Calculated properties

Ru(acac)3-based thermal ALD of ruthenium on ruthenium (10-11) with N₂H₄ as the reactant gas, doses: 10 Pa for 2 s then 100 Pa for 10 s, with 5 s purges, acac: acetylacetonate / a mean-field microkinetic model on r2SCAN+rVV10//rev-vdW-DF2 (worse than guessing on published processes) (remark: this model missed its lab check; the precursor already loosens a ligand as it lands; the model has no sink for the precursor's carbon, so any that stays limits growth) / T_min of the ALD window (scan range 50–400 °C): 350 °C
thermal (plasma-free) ALD of Ir on Ir(100), Ir(CH₂CHCH₂)₃ + O₃ chemistry, doses: 10 Pa for 2 s then 100 Pa for 10 s, with 5 s purges / a mean-field microkinetic model on rev-vdW-DF2 (worse than guessing on published processes) (remark: this model missed its lab check; the model has no sink for the precursor's carbon, so any that stays limits growth; rests on which adsorbates are assumed to crowd each other; the precursor may go on decomposing, so the real window may end far lower; the film may be impure) / T_min of the ALD window (scan range 50–400 °C): 125 °C